First-principles data

[optB88-vdW//rev-vdW-DF2] the reaction MoO2(CH3)F* → MoO2F* + CH3* on Mo(110) (remark: the same calculation in rev-vdW-DF2 missed its lab check): activation energy from the adsorbed reactant = 0.24 eV